First-principles data

tetragonal GeSi3 in P-4m2, +2.4% (110) biaxial strain
functional: Tersoff (force field)
strain energy E_s: 10.45 meV/atom
⟨σ_∥⟩ (tension positive): 3.306 GPa

InN (indium nitride), -1.5% (0001) biaxial strain
functional: PET-MAD-S 1.6 (machine-learned potential)
strain energy E_s: 5.803 meV/atom
⟨σ_∥⟩ (tension positive): -4.067 GPa

fluorite-type strontium chloride in Fm-3m, +1% (110) biaxial strain
functional: DFT-PBEsol
strain energy E_s: 0.777 meV/atom
⟨σ_∥⟩ (tension positive): 0.539 GPa

zinc-blende cadmium sulfide, uniaxially strained by +3.6% along [111]
functional: DFT-PBEsol
strain energy E_s: 6.665 meV/atom
applied uniaxial stress (σ > 0 for tension): 2.630 GPa

zinc-blende ZnO, uniaxially strained by +1% along [001]
functional: PET-MAD-S 1.6+D3(BJ) (machine-learned potential)
strain energy E_s: 0.155 meV/atom
applied uniaxial stress (σ > 0 for tension): 0.472 GPa

GaAlN2 in P4/mmm, +2.4% biaxial strain in the (001) plane
functional: PBEsol+D3
strain energy E_s: 13.21 meV/atom
⟨σ_∥⟩ (tension positive): 9.330 GPa

2H-silicon carbide, +3% (0001) biaxial strain
functional: SevenNet-l3i5 (machine-learned potential)
strain energy E_s: 28.50 meV/atom
⟨σ_∥⟩ (tension positive): 13.99 GPa

rock-salt SrSe in Fm-3m, -2.4% biaxial strain in the (001) plane
functional: DFT-PBEsol
strain energy E_s: 15.14 meV/atom
⟨σ_∥⟩ (tension positive): -3.345 GPa

trigonal indium aluminum phosphide InAlP2 in P3m1, -4.5% (0001) biaxial strain
functional: MACE-MPA-0 (machine-learned potential)
strain energy E_s: 54.49 meV/atom
⟨σ_∥⟩ (tension positive): -8.553 GPa

calcite calcium carbonate in R-3c, +1.6% (0001) biaxial strain
functional: PET-OMAD-S (machine-learned potential)
strain energy E_s: 2.524 meV/atom
⟨σ_∥⟩ (tension positive): 2.058 GPa

tetragonal Al2AsSb in P-4m2, uniaxially strained by +1.2% along [001]
functional: DFT (LDA)
strain energy E_s: 0.734 meV/atom
applied uniaxial stress (σ > 0 for tension): 0.789 GPa

zinc-blende SiGe, -0.5% (001) biaxial strain
functional: CHGNet 0.3.0 (machine-learned potential)
strain energy E_s: 0.074 meV/atom
⟨σ_∥⟩ (tension positive): -0.177 GPa

epsilon-dititanium nitride in P42/mnm, +2.4% (001) biaxial strain
functional: GFN1-xTB (tight binding)
strain energy E_s: 12.16 meV/atom
⟨σ_∥⟩ (tension positive): 6.084 GPa

InP (indium phosphide), +1.5% [001] uniaxial strain, lateral dimensions fixed
functional: Vashishta (force field)
strain energy E_s: 1.785 meV/atom
applied uniaxial stress (σ > 0 for tension): 1.496 GPa

3R-copper gallium oxide, (0001) in-plane biaxial strain of +2.4%, no out-of-plane cell relaxation
functional: PET-OMat-S (machine-learned potential)
strain energy E_s: 11.10 meV/atom
⟨σ_∥⟩ (tension positive): 6.224 GPa

delafossite PtCoO2, +1.5% (0001) biaxial strain
functional: DFT-r2SCAN
strain energy E_s: 6.804 meV/atom
⟨σ_∥⟩ (tension positive): 6.837 GPa

GaAs (gallium arsenide), -3% (111) biaxial strain
functional: DFT-PBEsol
strain energy E_s: 22.18 meV/atom
⟨σ_∥⟩ (tension positive): -5.369 GPa

hexagonal diamond silicon, uniaxially strained by +0.8% along [11-20]
functional: DFT-PBE
strain energy E_s: 0.660 meV/atom
applied uniaxial stress (σ > 0 for tension): 1.294 GPa

Nb (niobium), -1.5% (001) biaxial strain
functional: MACE-MPA-0 (machine-learned potential)
strain energy E_s: 6.433 meV/atom
⟨σ_∥⟩ (tension positive): -3.866 GPa

zinc-blende boron arsenide, uniaxially strained by -0.75% along [110]
functional: optB88-vdW
strain energy E_s: 0.725 meV/atom
applied uniaxial stress (σ > 0 for tension): -2.203 GPa

MoP in P-6m2, -1% uniaxial strain along [11-20]
functional: PET-OMAD-S (machine-learned potential)
strain energy E_s: 0.895 meV/atom
applied uniaxial stress (σ > 0 for tension): -2.130 GPa

tetragonal Li2CN2 (lithium cyanamide) in I4/mmm, [100]–[001] shear strain: +5.4%
functional: DFT-PBEsol
strain energy E_s: 0.684 meV/atom
shear stress component: 0.381 GPa

zinc-blende GaSb in F-43m, -1% biaxial strain in the (001) plane
functional: PBE+SOC
strain energy E_s: 1.532 meV/atom
⟨σ_∥⟩ (tension positive): -0.779 GPa

O3-sodium cobalt oxide, +0.5% (0001) biaxial strain
functional: DFT (LDA)
strain energy E_s: 0.563 meV/atom
⟨σ_∥⟩ (tension positive): 2.017 GPa